First-principles data

RbMg2Mn2As3 [No. 99] | r2SCAN+rVV10 | max. atomic moment: 4.05 μ_B | magnetization: 0.00 T | FM stabilisation energy against the most favourable competing order: -358 meV per magnetic atom
KScO2 [No. 227] | HSE06 | calculated energy band gap: 4.5 eV
Cu2MoO4 [No. 15] | r2SCAN+rVV10 | total magnetic moment per atom: 0.0 μB/atom
Th2Re3Mn [No. 194] | r2SCAN | bulk elastic modulus: 164 GPa